Within BLYP, CdHg5S2Se4 in P1 (remark: doubtful: it includes the strain energy of another functional's geometry) is found to have an alloy formation enthalpy from the Cc parent compounds Cd3SSe2 and Hg3SSe2 of 0.996 meV/atom.